AlAsCd₂N₄ (Pmn2₁, no. 31) was studied in GGA-PBEsol, where its Debye characteristic temperature from elastic data equals 467.6 K.
Within vdW-DF3-opt2, Br₂F₄Rb₂Te (I4/mmm, no. 139) is found to have a cell volume per atom of 27.3 A^3/atom.
Within HSE06 hybrid DFT, O₆SeSr₃ (R3̄, no. 148) is found to have a computed E_gap of 4.72 eV.
BaS₃ (Cmcm, no. 63) was studied in r2SCAN meta-GGA, where its bulk modulus B equals 23 GPa.